When GaS in C2/m is calculated with MACE-MPA-0+D3(BJ) (machine-learned potential), the bulk modulus K is 37 GPa. In experiments on GaS (P63/mmc), the bulk modulus is 37 GPa.
We ran MACE-MPA-0 (machine-learned potential) on monoclinic PdPt3Si4 in #6 and found that its bulk modulus K is 179 GPa.